Simulation summary

Rb2Te (space group P63/mmc) by DFT (r2SCAN) → ρ 3.86 g/cc, formation energy ΔE_cp relative to the most competing phases 31 meV atom⁻¹, cohesive energy 2.43 eV/atom; vs experiment: Rb2Te (phase not stated): density = 3.62 g/cm³ (pycnometric)
TlTaO₃ (space group I4₁md) by DFT (r2SCAN) → ρ 9.52 g/cc, cohesive energy 6.19 eV/atom
Rb₃CuZrS₄ (space group P2₁) by DFT (r2SCAN) → ρ 3.23 g/cc, cohesive energy 4.04 eV/atom
BeB2CN4 (space group I-4) by DFT (r2SCAN) → ρ 3.43 g/cc, formation energy ΔE_cp relative to the most competing phases 140 meV atom⁻¹, cohesive energy 6.22 eV/atom
FeCoP₂ (space group P2₁/c) by DFT (r2SCAN) → ρ 6.57 g/cc, formation energy ΔE_cp relative to the most competing phases 4 meV atom⁻¹, cohesive energy 4.51 eV/atom, electronic density of states at the Fermi level N(E_F) 0.24 per eV per atom
Np₂P (space group P3̄m1) by DFT-PBE → ρ 15.41 g/cc, formation energy ΔE_cp relative to the most competing phases -212 meV atom⁻¹, cohesive energy 5.42 eV/atom, electronic density of states at the Fermi level N(E_F) 1.40 per eV per atom
chalcopyrite BeGeP₂ by DFT (r2SCAN) → ρ 3.41 g/cc, formation energy ΔE_cp relative to the most competing phases -41 meV atom⁻¹, cohesive energy 3.95 eV/atom
NiF₃ (nickel(III) fluoride) (space group Fd3̄m) by r2SCAN+U → ρ 3.20 g/cc, formation energy ΔE_cp relative to the most competing phases 46 meV atom⁻¹, electronic density of states at the Fermi level N(E_F) 0.25 per eV per atom
Hg₃O (space group P4₂/ncm) by r2SCAN+rVV10 → ρ 10.53 g/cc, cohesive energy 1.42 eV/atom
NbNiB (space group Cmcm) by DFT (r2SCAN) → ρ 8.11 g/cc, formation energy ΔE_cp relative to the most competing phases 13 meV atom⁻¹, cohesive energy 6.35 eV/atom, electronic density of states at the Fermi level N(E_F) 0.41 per eV per atom
Pt₂AlIBr₆ (space group P1̄) by r2SCAN+D4 → ρ 5.13 g/cc, formation energy ΔE_cp relative to the most competing phases 55 meV atom⁻¹
12R-Ba₄CeMn₃O₁₂ by DFT-PBE → ρ 6.11 g/cc, formation energy ΔE_cp relative to the most competing phases -4 meV atom⁻¹, cohesive energy 5.59 eV/atom
Tl₆Ni₅O₂(PO₄)₄ (space group P1̄) by r2SCAN+U → ρ 6.47 g/cc, formation energy ΔE_cp relative to the most competing phases 59 meV atom⁻¹
CsCrWCl₆ (space group C2) by r2SCAN+U → ρ 3.31 g/cc, formation energy ΔE_cp relative to the most competing phases 56 meV atom⁻¹
Na₂CrO₃ (space group Fddd) by r2SCAN+U → ρ 3.92 g/cc, formation energy ΔE_cp relative to the most competing phases 62 meV atom⁻¹
Cs₃VI₂Br₃ (space group Cmcm) by r2SCAN+U → ρ 4.12 g/cc, formation energy ΔE_cp relative to the most competing phases 41 meV atom⁻¹
As8P8Te4 (space group P-1), no spin by DFT (r2SCAN) → ρ 3.77 g/cc, cohesive energy 2.93 eV/atom
Y5S7 (space group C2/m) by DFT (r2SCAN) → ρ 4.04 g/cc, formation energy ΔE_cp relative to the most competing phases 0 meV atom⁻¹, cohesive energy 5.84 eV/atom, electronic density of states at the Fermi level N(E_F) 0.12 per eV per atom; vs experiment: density = 4.1 g/cm³
Ba₄TiReO₈ (space group Cmmm) by DFT (r2SCAN) → ρ 7.00 g/cc, formation energy ΔE_cp relative to the most competing phases 23 meV atom⁻¹, cohesive energy 5.97 eV/atom
Ru₃Sn₇ (space group Im3̄m) by DFT (r2SCAN) → ρ 9.08 g/cc, formation energy ΔE_cp relative to the most competing phases -53 meV atom⁻¹, cohesive energy 4.34 eV/atom, electronic density of states at the Fermi level N(E_F) 0.42 per eV per atom
1144-type KCaFe₄As₄ by DFT (r2SCAN) → ρ 5.00 g/cc, cohesive energy 3.78 eV/atom, electronic density of states at the Fermi level N(E_F) 0.56 per eV per atom
LiEuGaS₃ (space group C2/m) by DFT (r2SCAN) → ρ 3.27 g/cc, formation energy ΔE_cp relative to the most competing phases 193 meV atom⁻¹, cohesive energy 4.00 eV/atom
CsBi (space group P2₁/c) by DFT-PBE → ρ 5.34 g/cc, formation energy ΔE_cp relative to the most competing phases 1 meV atom⁻¹, cohesive energy 2.02 eV/atom
Ag₂BaS₂ (space group P3̄m1) by DFT (r2SCAN) → ρ 5.75 g/cc, formation energy ΔE_cp relative to the most competing phases 19 meV atom⁻¹, cohesive energy 3.79 eV/atom
Cu₃Ge₄TcO₁₂ (space group R3̄) by DFT (r2SCAN) → ρ 6.60 g/cc, cohesive energy 4.69 eV/atom
BaBe₂P₂ (space group I4/mmm) by DFT (r2SCAN) → ρ 3.99 g/cc, cohesive energy 4.14 eV/atom
HfIrPt₂ (space group Cmcm) by DFT (r2SCAN) → ρ 20.00 g/cc, cohesive energy 7.23 eV/atom, electronic density of states at the Fermi level N(E_F) 0.50 per eV per atom
UTc2Si2 (space group I4/mmm) by DFT (r2SCAN) → ρ 9.56 g/cc, formation energy ΔE_cp relative to the most competing phases 28 meV atom⁻¹, cohesive energy 6.03 eV/atom, electronic density of states at the Fermi level N(E_F) 0.73 per eV per atom
Cs₃Tl₂In (space group I4/mmm) by DFT-PBE → ρ 4.88 g/cc, formation energy ΔE_cp relative to the most competing phases 11 meV atom⁻¹, cohesive energy 1.54 eV/atom
cubic CsSnCl3 (space group Pm-3m) by r2SCAN+rVV10 → ρ 3.53 g/cc, formation energy ΔE_cp relative to the most competing phases 27 meV atom⁻¹, cohesive energy 3.33 eV/atom; vs experiment: CsSnCl3 (monoclinic, P21/c): density = 3.46 g/cm³ (single crystal, X-ray density)
YMgS₂F (space group P4/nmm) by DFT (r2SCAN) → ρ 3.84 g/cc, formation energy ΔE_cp relative to the most competing phases 41 meV atom⁻¹, cohesive energy 5.17 eV/atom
Tl3VO4 (space group I-42m) by DFT (r2SCAN) → ρ 7.73 g/cc, formation energy ΔE_cp relative to the most competing phases 71 meV atom⁻¹, cohesive energy 4.39 eV/atom